Rb3OsS4 in #139
functional: MACE-MPA-0 (machine-learned potential)
remark: doubtful: it relaxed to a cell whose proportions differ from the given one's by over 8%
E_form: -0.53 eV/atom

ordered Ta0.75Nb0.25C in #42
functional: PET-OMat-S (machine-learned potential)
E_form: -0.21 eV/atom

Ga2Sc4N3P3 in #156
functional: PET-MAD-S 1.6 (machine-learned potential)
E_form: -1.05 eV/atom

Au8Zn3 in C2/m
functional: PBEsol
E_form: -0.15 eV/atom

RbCuMnTe2 in #119
functional: LDA
remark: doubtful: it includes the strain energy of another functional's geometry
E_form: -0.24 eV/atom

Ni13Co2 in #12
functional: PET-OMat-S (machine-learned potential)
E_form: 0.00 eV/atom

MgZrPt4Ga2 in #38
functional: r²SCAN
E_form: -0.89 eV/atom

Bi2S2Se in Immm
functional: WC
E_form: -0.32 eV/atom

MgLa2SiSe6 in R-3
functional: r²SCAN
E_form: -1.45 eV/atom

orthorhombic silver indium sulfide
functional: MS2
remark: doubtful: it includes the strain energy of another functional's geometry
E_form: -0.43 eV/atom

Co2GaGe in #225
functional: WC
E_form: -0.22 eV/atom

SrPbMgH6 in P3m1
functional: PBEsol
E_form: -0.13 eV/atom